Formula; Symmetry; System; Method; Result
tetragonal Pd3PtZn4; I4/mmm, tetragonal; -; r2SCAN meta-GGA; atomic volume 14.0 A^3/atom
hexagonal Zr2NbCdB4; P-6m2, hexagonal; -; r2SCAN meta-GGA; net spin moment 0.00 μB/atom
BeAlON; R3m; temperature: 300, grain: 20; Boltzmann equation in r2SCAN; r2SCAN BTE mode-averaged phonon linewidth normalized by frequency at 300 K 11.64 %
monoclinic Ca2Mo2C3; C2/m, monoclinic; -; DFT (PBEsol); K0 106 GPa